Bi2ScIn3N6 (C2) by DFT-LDA -> mean electron mass 0.28 electron masses
MgSn2O5 (Cmcm, #63) by LDA+U -> mean electron mass 0.26 electron masses
β-Pb3P2O8 (R-3m, #166), +3% biaxial strain in (11-20), no Poisson relaxation by DFT-LDA -> mean electron mass 0.54 electron masses
NbS2Cl2 (C2/m, #12) by PBE+D3(BJ) (remark: doubtful) -> mean electron mass 1.73 electron masses
GeSnO3 (Amm2, #38) by DFT (PBE) -> mean electron mass 0.36 electron masses
MgSnSiO5 (Amm2), +0.8% uniaxial strain along [001] by DFT (PBE) -> mean electron mass 0.34 electron masses
BaSrNI (R3m) by WC -> mean electron mass 0.53 electron masses
ZnLa4HgSe8 (I-4, #82), biaxially strained by -2% in the (001) plane by DFT (PBE) -> mean electron mass 0.33 electron masses
SnSiO4 (C2, #5) by MS2 -> mean electron mass 0.62 electron masses
Ga4P3As (I-42m, #121) by DFT-LDA -> mean electron mass 0.35 electron masses
Cs2SnPbCl3Br3 (Pm, #6) by DFT-LDA -> mean electron mass 0.18 electron masses
Cd4PTe2Br (Pmm2, #25), +2.4% [100] uniaxial strain, lateral dimensions fixed by DFT (PBE) -> mean electron mass 0.07 electron masses
In3PAs2 (I-4m2) by mBJ -> mean electron mass 0.05 electron masses
CdZn3S4 (P3m1), +1.5% biaxial strain in the (0001) plane by DFT (PBEsol) -> mean electron mass 0.15 electron masses
MgZnO2 (R-3m), +2% biaxial strain in the (0001) plane, other dimensions held by DFT (PBE) -> mean electron mass 0.25 electron masses
PtTe2, sheet, +2.25% uniaxial strain along a shortest lattice vector, other dimensions held by PBE+SOC (remark: doubtful) -> mean electron mass 0.21 electron masses